Simulation summary

Zn2Al5 [C2/m, No. 12], neutral zinc on the aluminum site (Zn_Al) (next to 10 Al and 2 Zn), 35-atom host supercell / DFT-PBEsol / density of states within about 0.4 eV of the Fermi energy: 0.385 states/eV per atom